crystal, symmetry, theory, result
rhombohedral Sn4Pd2Mn, R-3m, r2SCAN meta-GGA, average Bader volume of Mn 14.7 Å^3; average Bader volume of Pd 20.8 Å^3; average Bader volume of Sn 23.8 Å^3
monoclinic V4Mn5O12, C2/c, r2SCAN+U shifted to the HSE06 gap, calculated energy difference ΔE (absorption onset minus band gap) 0.01 eV; photon energy at which the direct absorption coefficient reaches 10 μm⁻¹ 2.12 eV; α_dir(589 nm) 8.3 per μm; theoretical maximum power conversion efficiency of a 0.5 μm thick solar cell from direct absorption 23.4 %
cubic Pd10Mg5Si16, F-43m, r2SCAN meta-GGA, imaginary part of the interband dielectric function at 0.5 eV 36; imaginary part of the interband dielectric function at 0.75 eV 12; imaginary part of the interband dielectric function at 1 eV 15; imaginary part of the interband dielectric function at 1.25 eV 21; imaginary part of the interband dielectric function at 1.5 eV 23; imaginary part of the interband dielectric function at 2 eV 22
monoclinic AuCoLa4, C2/c, r2SCAN meta-GGA, cell volume per atom 31.1 Å^3/atom
La2Mo2O7, Pnnm, r2SCAN+U, n(La 5d) per atom summed over filled states 1.1; VBM-referenced center of mass of the occupied La 5d partial DOS -3.91 eV; n(La 4f) per atom summed over filled states 0.2; VBM-referenced center of mass of the occupied La 4f partial DOS -2.87 eV; n(Mo 4d) per atom summed over filled states 3.8; VBM-referenced center of mass of the occupied Mo 4d partial DOS -3.87 eV
orthorhombic Zn4Au3Mg, Immm, r2SCAN meta-GGA, worst-axis ρ0λ 10.2 ×10⁻¹⁶ Ω m²
monoclinic VP5O15, P2_1/m, r2SCAN+rVV10, heat of formation -2.16 eV per atom
monoclinic C12H17N3O2S, Pc, r2SCAN+rVV10, electron effective mass m* 4.20 m_e